Calculated properties

Calculations on a Ga atom (bonded to 6 O; 3.94 Å from the defect) at interstitial H (charge -1; as a hydroxyl; nearest metals Zn at 2.2 Å, Ga at 2.6 Å, Ga at 2.7 Å, Ga at 2.8 Å and Ga at 2.9 Å) in amorphous Ga-Zn oxide (Ga:Zn = 5:1) with HSE06 on r2SCAN geometries (remark: such values missed their lab check; a learned potential made the glass; metals trap two of the electrons; includes a lasting rearrangement of the glass) yield a gallium-71 quadrupolar coupling C_Q of 21.7 MHz.
Calculations on a Ga atom (bonded to 4 O at 1.79 to 1.99 Å) in amorphous Ga-Zn oxide (Ga:Zn = 2:1) (defect-free, quenched sample 3) with DFT (r2SCAN) (remark: such values missed their lab check; a learned potential made the glass; the sign means little, as η is near 1) yield a gallium-71 quadrupolar coupling C_Q of 20.4 MHz and an asymmetry parameter η of the electric field gradient tensor of 0.90.
With HSE06 on r2SCAN geometries, we obtain for a Ga atom (bonded to 4 O; 3.42 Å from the defect) at interstitial H (charge +1; as a hydroxyl; nearest metals Ga at 2.4 Å, Zn at 2.4 Å, Ga at 2.7 Å, Ga at 2.7 Å and Zn at 2.9 Å) in amorphous Ga-Zn-O with Ga:Zn = 1:1 (remark: such values missed their lab check; a learned potential made the glass; includes a lasting rearrangement of the glass) a gallium-71 quadrupolar coupling C_Q of 23.5 MHz.
With HSE06 on r2SCAN geometries, we obtain for a Ga atom (bonded to 5 O at 1.89 to 1.97 Å) in a-In–Ga–Zn–O with cation ratio In:Ga:Zn = 1:4:1 (melt-quench model no. 7, without defects) (remark: such values missed their lab check; a learned potential made the glass) a gallium-71 quadrupolar coupling C_Q of -21.4 MHz.
Calculations on a Ga atom (bonded to 5 O at 1.87 to 2.09 Å) in amorphous In-Ga-O with In:Ga = 1:2 (melt-quench model no. 4, without defects) with HSE06 on r2SCAN geometries (remark: such values missed their lab check; a learned potential made the glass) yield a gallium-71 quadrupolar coupling C_Q of 10.2 MHz.
Calculations on a Ga atom (bonded to 4 O; to 5 O without the defect; 2.20 Å from the defect) at an O vacancy (charge +2; the missing O was bonded to 3 Ga; nearest metals Ga at 1.9 Å, Ga at 2.2 Å, Ga at 2.9 Å, Ga at 3.0 Å and Ga at 3.2 Å) in amorphous Ga2O3 (a-Ga2O3) with HSE06 on r2SCAN geometries (remark: such values missed their lab check; a learned potential made the glass; includes a lasting rearrangement of the glass) yield a gallium-71 quadrupolar coupling C_Q of 19.2 MHz.
With DFT (r2SCAN), we obtain for a Ga atom (bonded to 5 O at 1.82 to 2.34 Å) in amorphous In-Ga-O with In:Ga = 1:5 (melt-quench model no. 4, without defects) (remark: such values missed their lab check; a learned potential made the glass; the sign means little, as η is near 1) a gallium-71 quadrupolar coupling C_Q of 28.4 MHz and an asymmetry parameter η of the electric field gradient tensor of 0.94.
With LAK on r2SCAN geometries, we obtain for a Ga atom (bonded to 4 O; 3.72 Å from the defect) at an O vacancy holding one H (charge +1; as H on metal; the missing O was bonded to 2 Ga and 1 Zn; nearest metals Ga at 1.7 Å, Zn at 2.2 Å, Ga at 2.2 Å, Zn at 2.8 Å and Ga at 3.2 Å) in a-In–Ga–Zn–O with cation ratio In:Ga:Zn = 2:3:1 (remark: such values missed their lab check; a learned potential made the glass; includes a lasting rearrangement of the glass) a gallium-71 quadrupolar coupling C_Q of -16.1 MHz.
With HSE06 on r2SCAN geometries, we obtain for a Ga atom (bonded to 4 O; 3.76 Å from the defect) at an O vacancy with one H 2.6 Å away (charge -1; as H on metal; the missing O was bonded to 4 Zn; the metals nearest to the vacant site are Zn at 1.5 Å, Zn at 1.6 Å, Zn at 1.8 Å, Zn at 2.1 Å and Zn at 3.5 Å) in amorphous Ga-Zn-O with Ga:Zn = 1:2 (remark: such values missed their lab check; a learned potential made the glass; metals trap two of the electrons, and in HSE06 such forms are almost never as stable as charge +1) a gallium-71 quadrupolar coupling C_Q of 19.9 MHz.
Calculations on a Ga atom (bonded to 4 O; 2.54 Å from the defect) at interstitial H (charge -1; as a hydroxyl; nearest metals Ga at 2.5 Å, Ga at 2.5 Å, Ga at 2.8 Å, In at 2.8 Å and In at 3.0 Å) in amorphous In-Ga-Zn oxide (In:Ga:Zn = 1:2:1) with DFT (r2SCAN) (remark: such values missed their lab check; a learned potential made the glass; it may ionize in a larger cell; metals trap two of the electrons, and in HSE06 such forms are almost never as stable as charge +1; includes a lasting rearrangement of the glass) yield a gallium-71 quadrupolar coupling C_Q of -10.1 MHz and an asymmetry parameter η of the electric field gradient tensor of 0.43.
Calculations on a Ga atom (bonded to 5 O; 3.62 Å from the defect) at interstitial H (charge -1; as H on metal; nearest metals Ga at 1.6 Å, In at 2.5 Å, In at 2.8 Å, In at 3.0 Å and Ga at 3.2 Å) in amorphous In-Ga-O with In:Ga = 2:1 with HSE06 on r2SCAN geometries (remark: such values missed their lab check; a learned potential made the glass; usually not the lowest form at this charge; the sign means little, as η is near 1) yield a gallium-71 quadrupolar coupling C_Q of -15.1 MHz.
With HSE06 on r2SCAN geometries, we obtain for a Ga atom (bonded to 5 O at 1.88 to 1.99 Å) in a-In–Ga–Zn–O with cation ratio In:Ga:Zn = 3:2:1 (melt-quench model no. 4, without defects) (remark: such values missed their lab check; a learned potential made the glass) a gallium-71 quadrupolar coupling C_Q of 25.4 MHz.